DFT results

## H-loss channel forming FeH(CO)2⁻ in DEA to gaseous FeH2(CO)2
PBE0-D3(BJ)//ωB97X-D3(BJ) results
remark: not checked against measurements
reaction threshold energy from thermochemistry at 0 K: 0.75 eV

## sapphire (Al2O3), (C_O–Si_Al) defect complex, charge -3, C1 symmetry
RPBE at r2SCAN's lattice results
C-Si bond distance at the defect site: 1.708 Å

## interstitial O in amorphous In-Zn oxide (In:Zn = 1:2), at a site where it rests at charge 0 as a peroxide ion, with O bonded to In at 2.23 Å, In at 2.32 Å, and O bonded to In at 2.19 Å, In at 2.29 Å, In at 2.41 Å
HSE results
remark: a learned potential made the glass; not checked against measurements, and a related check on crystals missed; a single hole may be bound too weakly; one site in one model
acceptor level (0/1-) below Ec: 0.34 eV
double acceptor level (1-/2-) below Ec: 1.09 eV
acceptor level (0/1-) above Ev: 1.90 eV
double acceptor level (1-/2-) above Ev: 1.15 eV

## gas-phase dissociative electron attachment e⁻ + Mo(tBu)Cl5 → MoCl5⁻ + tBu
ωB97M-V//ωB97X-D3(BJ) results
remark: not checked against measurements; far from the other functionals; the neutral has a lower form
reaction threshold energy from thermochemistry at 0 K: -4.32 eV

## amorphous Si3N4 with 4.3 F and 4.3 NH per nm², etch step (*N)2SiF2 + HF(g) + HF(g) → (*N)SiF3 + *NH + HF(g) (HF breaking the Si-N back bond, with a second HF as the proton's relay; once the site has reacted with 1 HF), at the Si that starts bonded to F at 1.58, F at 1.58, N at 1.72 and N at 1.74 Å, whose 1.72 Å bond breaks, 1.16 nm² cell
r2SCAN+rVV10 results
remark: not checked against measurements; its edge-sharing tetrahedra may be unusually reactive; one patch of a glass that a learned potential made; one site of one small amorphous model; the surface is metastable, as it has a lower form
overall reaction energy (isolated reactants to isolated products): -1.09 eV
energy of the adsorbed products relative to the separated reactants: -1.88 eV

## gas-phase reaction CH3C(CH2)NH2 → CH2C(CH2)NH2 + H
rev-vdW-DF2//PBE0-D3(BJ) results
remark: not checked against measurements
enthalpy change for the reaction at 298 K: 368.1 kJ mol⁻¹

## gaseous ZrF(NH2), name: amidofluorozirconium
ωB97M-V//ωB97X-D3(BJ) results
remark: a ground state's spin is unsure
contribution of zirconium 5s atomic orbitals to the molecular orbital that loses an electron on vertical ionization: 63 %
contribution of zirconium 4d atomic orbitals to the molecular orbital that loses an electron on vertical ionization: 28 %
share of the vertical-ionization hole orbital not accounted for by the isolated atoms' occupied shells: 8 %
rms radius of the orbital vacated by ionization without geometry relaxation: 1.9 Å

## a-InGaZnO (In:Ga:Zn = 2:1:1), Zn atom (bonded to 4 O; 3.51 Å from the defect) at an O vacancy holding one H (charge -1; as H on metal; the missing O was bonded to 1 In, 1 Ga and 2 Zn; nearest metals In at 1.8 Å, Zn at 2.0 Å, Zn at 2.3 Å, Ga at 2.7 Å and Ga at 3.5 Å)
r²SCAN results
remark: such values missed their lab check; a learned potential made the glass; it may ionize in a larger cell; metals trap two of the electrons, and in HSE06 such forms are almost never as stable as charge +1
⁶⁷Zn quadrupole coupling constant (C_Q): 22.7 MHz
asymmetry parameter η of the electric field gradient tensor: 0.80

## near-interface N dangling bond back-bonded to two Si for Si4O5N2 on Si(001), 4.5 Å into the amorphous Si4O5N2 from interface 2, Fermi level at the VBM of Si, against H2 molecules
HSE results
remark: one site in one model; not checked against measurements
formation energy of the charge state 0 defect from the hydrogen-passivated site: 2.76 eV
formation energy of the charge state -1 defect from the hydrogen-passivated site: 2.42 eV

## ligand redistribution NbF5(g) + SiH2I2(g) → NbF4I(g) + SiH2FI(g)
ωB97X-D3(BJ) results
298 K reaction entropy at 1 bar: 14.8 J/(mol K)
ΔZPVE from reactants to products: 1.1 kJ mol⁻¹

## the reaction IrH* → Ir* + H* on Al/Ir-terminated IrAl(110)
RPBE//rev-vdW-DF2 results
remark: this method puts whole depositions too far uphill
ΔEr (each adsorbed species calculated separately): -0.11 eV

## the reaction Mo(CO)(NO)* → Mo(NO)* + CO* on Mo(321)
rev-vdW-DF2 results
remark: this method puts whole depositions too far uphill; a ligand is bound by another atom than usual
ΔEr (each adsorbed species calculated separately): 0.36 eV